Calculated properties

Ge4SeS3 (P-1), Ta at an interstitial site (Ta_i), ordered alloy by DD-RSH-CAM (remark: this charge state isn't settled) -> distance from the Ta atom to its nearest neighbour, S (charge -2) 2.50 Å